BaSbO2Cl [#63] by DFT-r2SCAN => mean effective mass m* of the heavier charge carrier 3.16 m₀, heavier-to-lighter carrier mean effective mass ratio 3.49
BaHfSeS2 [#62] by DFT-r2SCAN => mean effective mass m* of the heavier charge carrier 1.14 m₀
LiBeP (lithium beryllium phosphide) [#129] by DFT-r2SCAN => mean effective mass m* of the heavier charge carrier 0.39 m₀
CaTeO3 [#62] by DFT-r2SCAN => mean effective mass m* of the heavier charge carrier 1.52 m₀, heavier-to-lighter carrier mean effective mass ratio 1.06
LiCaSb (lithium calcium antimonide) [#189] by DFT-r2SCAN => mean effective mass m* of the heavier charge carrier 0.38 m₀
Ag3HgAsO4 [#1] by DFT-r2SCAN => mean effective mass m* of the heavier charge carrier 1.46 m₀
Tl3AsSe3 [#160] by r2SCAN+rVV10 => mean effective mass m* of the heavier charge carrier 0.63 m₀
anti-Ruddlesden-Popper Ba4Sb2O by r2SCAN+rVV10 => mean effective mass m* of the heavier charge carrier 0.37 m₀
KZnP (potassium zinc phosphide) [#194] by DFT-r2SCAN => mean effective mass m* of the heavier charge carrier 0.45 m₀
Ba3PbSe4 [Pm-3m] by r2SCAN+rVV10 => mean effective mass m* of the heavier charge carrier 0.40 m₀
Sb4(AsO4)3(PO4) [#11] by DFT-r2SCAN => mean effective mass m* of the heavier charge carrier 1.57 m₀, heavier-to-lighter carrier mean effective mass ratio 1.25